Pb, (001) film, about 7 Å thick, with Sb for the outermost Pb
functional: DFT-PBEsol
work function Φ: 4.79 eV

(010)-oriented monoclinic InAl₅N₆ surface (space group C2/m), thickness t = 4.4 Å
functional: PET-OMat-S (machine-learned potential)
surface energy σ: 3.30 J m-2

monoclinic Pd₃TaTi₂Si₂Ge (space group Pm)
functional: SevenNet-0 (machine-learned potential)
S-wave velocity of the polycrystalline material: 2.121 km s⁻¹
θD^el: 287.3 K

wurtzite SiC, Sb replacing Si (SbSi), 25% Sb doping, -0.75% biaxial strain in the (0001) plane
functional: PBE0
calculated largest energy gap near the Fermi level: 1.546 eV
calculated occupied-unoccupied gap: 1.546 eV
net spin magnetisation per cell: 0.995 Bohr magnetons
maximum spin magnetic moment on a single atom: 0.354 Bohr magnetons
experimental value: undoped SiC (2H, P63mc): band gap = 3.2 eV

rhombohedral Bi₂AgLiO₆ (space group R3)
functional: r²SCAN+D4
remark: doubtful: the cell and its end members may not have kept one structure
mixing enthalpy with respect to R3̄ AgBiO₃ and R3̄ LiBiO₃: 12.32 meV atom⁻¹

ZrPdSn (space group F-43m), (110) surface, 6.7 Å film
functional: DFT-PBE
work function Φ: 4.10 eV

CoNiO2 (space group R-3m), Sb substituting for Ni, 1 in 7
functional: DFT-PBE
cell length a: 2.970 angstrom
c lattice constant: 15.30 angstrom
mean dopant–neighbour distance over the 6 closest atoms: 2.263 angstrom
change in average atomic volume: 5.102 %

tetragonal ordered Sn₀.₂₅Si₀.₂₅Ge₀.₅ (space group I4̄2d)
functional: PET-OMAD-S (machine-learned potential)
V/N: 24.5 Å³ per atom

rhombohedral Cu₃InO₂ (space group R3̄m)
functional: SevenNet-0 (machine-learned potential)
remark: doubtful: it relaxed to a cell whose proportions differ from the given one's by over 8%
wavenumber of the lowest-lying optical phonon at the Brillouin zone centre (negative if imaginary): 81.44 cm⁻¹

monoclinic TiHf₂N₃ (space group C2/m), C replacing N (CN) (site 2 of 2), 1/15 substitution
functional: DFT (LDA)
density of states N(E) averaged over approximately EF ± 0.4 eV: 0.359 states/eV per atom

monoclinic Sn₄GeSeTe₄ (space group Cm)
functional: DFT-PBEsol
cell length a: 7.513 angstrom
cell length b: 4.337 angstrom
c lattice constant: 18.05 angstrom
lattice parameter β (conventional cell): 98.01 degrees

rhombohedral CoPtO₂ (space group R3̄m)
functional: PET-MAD-S 1.6 (machine-learned potential)
V/N: 10.2 Å³ per atom

orthorhombic W₂NbTaS₈ (space group Pmm2)
functional: PBE+D3(BJ)
remark: doubtful
density of states N(E) averaged over approximately EF ± 0.4 eV: 0.414 states/eV per atom

CdHg3STe3 (space group R3m)
functional: DFT-PBEsol
cell length a: 8.965 angstrom
c lattice constant: 11.06 angstrom
mass density: 7.308 g/cm3
mean distance to the closest neighbouring atom: 2.666 angstrom
average distance from S to its 4 nearest neighbors: 2.598 angstrom

Al2Ga4P3As3 (space group P1), neutral Ga-on-Al antisite (next to 1 As and 3 P), 36-atom cell
functional: DFT (r2SCAN)
mean outward relaxation of the nearest neighbours around the defect: -0.001 angstrom
largest displacement magnitude among host-lattice atoms: 0.004 angstrom

spinel Rh₂MgO₄ (space group Fd3̄m), Cu replacing Mg (CuMg), 1/8 substitution
functional: DFT (r2SCAN)
substitution energy: 4.53 eV

(110)-oriented tetragonal InAgYNa surface (space group P4mm), thickness t = 7.7 Å
functional: DFT (r2SCAN)
density of states N(E) averaged over approximately EF ± 0.2 eV: 0.647 states/eV per atom

SnGeSi4 (space group P3m1), As substituting for Si (next to 4 Si), 1 in 16
functional: AM05
calculated occupied-unoccupied gap: 0.000 eV

rhombohedral Al₃In₂P₂As₃ (space group R3m)
functional: PET-OMAD-S (machine-learned potential)
second-order elastic constant C44: 28.24 GPa

monoclinic GeSi₂N₄ (space group Pm), In replacing Ge (InGe) (site 2 of 2), 1/4 substitution
functional: DFT-PBE
remark: doubtful: it includes the strain energy of another functional's geometry
substitution energy: 3.58 eV

monoclinic Al₃In₃Sc₂N₈ (space group Cm)
functional: DFT (LDA)
calculated largest energy gap near the Fermi level: 1.610 eV
calculated occupied-unoccupied gap: 1.610 eV

trigonal SnHf₃S₈ (space group P3̄m1), neutral H interstitial (Hᵢ), supercell size: 36 atoms, reference: pure elements
functional: MACE-MPA-0 (machine-learned potential)
remark: doubtful: it includes the strain energy of another functional's geometry
energy of formation: 0.50 eV

tetragonal YCaAsS (space group P4/mmm)
functional: revPBE
calculated band gap Eg: 0.00 eV

NbWMo2S8 (space group P-6m2)
functional: PBE+D3(BJ)
density of states N(E) averaged over approximately EF ± 0.4 eV: 0.187 states/eV per atom
G_Hill: 40.97 GPa
Young's modulus E in the Hill approximation: 100.6 GPa
second-order elastic constant C11: 221.7 GPa
second-order elastic constant C12: 58.45 GPa
second-order elastic constant C13: 9.92 GPa

alpha-Co (space group P6₃/mmc)
functional: DFT-PBE
density of states N(E) averaged over approximately EF ± 0.2 eV: 0.841 states/eV per atom
avg. Fermi velocity vF: 3.791 10⁵ m/s
near-EF spin polarization: -62.53 %
maximum spin magnetic moment on a single atom: 1.574 Bohr magnetons
experimental value: ordered moment = 1.72 μB (for Co, 0 K, neutron diffraction)

(001)-oriented rock-salt TiC surface (space group Fm3̄m), thickness t = 8.6 Å
functional: DFT (LDA)
density of states N(E) averaged over approximately EF ± 0.2 eV: 0.180 states/eV per atom

(110)-oriented zinc-blende Sn₀.₅Ge₀.₅ surface, 8.8 Å film with H-terminated surfaces
functional: DFT-PBE
ionization energy: 4.55 eV

tetragonal NiPdFeMn (space group P4mm)
functional: DFT (r2SCAN)
net magnetic moment μ: 1.99 Bohr magnetons per atom

monoclinic SnZrSe₂Te₂ (space group Pm), ultrathin sheet, 2L
functional: PBE+D3(BJ)
cleaving energy: 0.37 J m-2

TaNb2WO8 (space group P-1)
functional: DFT-PBEsol
average distance from Ta to its 6 nearest neighbors: 2.036 angstrom

cubic BaSrSbVO₆ (space group F4̄3m), Rb replacing Sr (Rb(Sr)), 1/4 substitution
functional: DFT-PBEsol
remark: doubtful
density of states N(E) averaged over approximately EF ± 0.4 eV: 0.398 states/eV per atom
near-EF spin polarization: 96.28 %

monoclinic Ti₂ZrHfO₈ (space group Pm)
functional: MACE-MPA-0 (machine-learned potential)
remark: doubtful
θD^el: 337.6 K